DFT results

At the HSE06 level, Al on Zr's site next to C on O's site in monoclinic ZrO2 in P21/c (charge +2, spin 1/2, on the O site with 3 Zr at a mean 2.09 Å, about C1 symmetry, nucleus: Zr with 7 O at 2.08 to 2.30 Å, 3.21 Å from the atom with the most spin) (remark: the isotropic part lacks core polarization) shows a ⁹¹Zr anisotropic hyperfine coupling constant b (A∥ = a + 2b) of -2.48 MHz.
According to PBEsol on HSE06 geometries, Si on Hf's site next to a vacancy of O in HfZrO4 in Pc (polar orthorhombic phase, Hf and Zr in alternate (001) planes, charge +1, spin 1/2, on the O site with 2 Hf and 2 Zr at a mean 2.19 Å, about C1 symmetry, nucleus: Zr with 6 O at 2.04 to 2.26 Å, 3.49 Å from the atom with the most spin) (remark: hardly checked against measurements for such a metal; this charge is never the stable one; the orbital term is left out, and may be large; the isotropic part lacks core polarization) has a ⁹¹Zr anisotropic hyperfine coupling constant b (A∥ = a + 2b) of -12.9 MHz.